First-principles data

We ran DFT-HSE06 on the Si_Mo-V_S defect pair in a free-standing 2H-MoS2 monolayer and found that its q at EF = E_VBM + Eg/2 is 0.00 e, its q_max (stable charge states) is 1 e and its minimum stable charge state is -1 e.